Task: estimate the DFT (r2SCAN) result for a sheet of Bi2Sb4TeSe8.
Answer: VBM depth below vacuum 5.72 eV

Task: estimate the DFT (PBEsol) result for the In2Ga2AlAs5(100) surface (No. 44) (6.2 Å thick film).
Answer: VBM depth below vacuum 4.92 eV